Simulation summary

When orthorhombic Zn₂SnO₄ (Pbam, no. 55) ((001) biaxial strain, ε = -0.5%) is calculated with HSE06@PBE, the theoretical band gap is 3.0 eV.

We ran MACE-MPA-0 (machine-learned potential) on hexagonal YGa₂ (P6/mmm, no. 191) (uniaxial strain ε = +1.5% along [0001]) and found that its lowest optical phonon at the zone centre (negative if imaginary) is 34.18 cm⁻¹.

We ran r2SCAN+D3(BJ) on hexagonal TaMoS₂Te₂ (P6̄m2, no. 187) and found that its formation energy is -0.8 eV per atom.

We ran SevenNet-0 (machine-learned potential) on Si5C3Ge2 (I-4m2) (+3% biaxial strain in the (001) plane, other dimensions held) (remark: doubtful: it relaxed to a cell whose proportions differ from the given one's by over 8%) and found that its energy relative to the unstrained cell is 19.68 meV/atom and its mean in-plane stress, positive in tension is 7.092 GPa.

When monoclinic ordered Hf₀.₂₅Ti₀.₇₅N (C2/m, no. 12) ((001) biaxial strain, ε = +4.5%) is calculated with revTPSS, the density of states within about 0.2 eV of the Fermi level is 0.466 states/eV per atom.

We ran DFT-r2SCAN on tetragonal ordered Li₃OCl₀.₅Br₀.₅ (P4/mmm, no. 123) (remark: doubtful) and found that its hole mass (harmonic mean over directions) is 1.184 m_e.

We ran PBE+U on tetragonal Fe₇CoCr₄O₁₆ (P4̄m2, no. 115) and found that its volume is 11 Å³ per atom.

When GeSiO4 (I-4) (+0.75% biaxial strain in the (001) plane) is calculated with PET-MAD-S 1.6 (machine-learned potential), the energy relative to the unstrained cell is 0.189 meV/atom and the mean in-plane stress, positive in tension is 0.268 GPa.

We ran PW91 on hexagonal HfWN₂ (P6̄m2, no. 187) ((0001) biaxial strain, ε = +1.2%) and found that its density of states within about 0.2 eV of the Fermi level is 0.352 states/eV per atom and its mean Fermi velocity is 2.729 10⁵ m/s.

We ran DFT-PBE on trigonal ordered W₀.₂₅Mo₀.₇₅N (P3̄m1, no. 164) ((0001) biaxial strain, ε = -1%) and found that its lattice constant a is 2.829 Å, its lattice constant c is 11.53 Å, its density is 10.97 g/cm³, its mean distance to the nearest neighbour is 2.161 Å, its shortest distance from N to its first shell of neighbours is 2.140 Å and its longest distance from N to its first shell of neighbours is 2.208 Å.

When LiGaAsCl (I212121) (+2% biaxial strain in the (010) plane) is calculated with DFT-PBE, the strain normal to the (010) plane is -1.641 %.

When orthorhombic HfO₂ (Pca2₁, no. 29) ((001) biaxial strain, ε = -3.6%) is calculated with DFT-PBE, the longest distance from Hf to its first shell of neighbours is 2.201 Å and the strain normal to the (001) plane is 2.377 %.

We ran HSE06@PBE on monoclinic ordered Ge₀.₄Si₀.₆ (C2/m, no. 12) and found that its theoretical band gap is 1.0 eV.

When InScMn2O6 (P-3m1) is calculated with DFT (LDA), the density of states within about 0.2 eV of the Fermi level is 0.149 states/eV per atom, the spin polarisation near the Fermi level is -2.43 % and the largest spin moment on one atom is 3.688 μB.

When tetragonal ordered Li₃SCl₀.₅I₀.₅ (P4/mmm, no. 123) is calculated with DFT-r2SCAN, the hole mass (harmonic mean over directions) is 0.953 m_e.

When tetragonal LaLuAl₂O₆ (I4̄2m, no. 121) ((001) biaxial strain, ε = +1%) is calculated with PBE+D4, the theoretical band gap is 3.9 eV.